First-principles data

Q: What does r2SCAN give for the (100) surface plane of rammelsbergite (As2Ni) (7.1 Å thick)?
A: The calculated energy band gap is 0.00 eV.
Experiment gives bulk As2Ni (β, rammelsbergite, marcasite type, Pnnm) a band gap of 0.05 eV (ceramic, thermal gap, approximate, from data at 400-500 K, resistivity vs temperature).

Q: What does PBEsol give for MgNd2O6Ti (P2_1/c)?
A: The magnetic moment per atom is 0.60 μB/atom.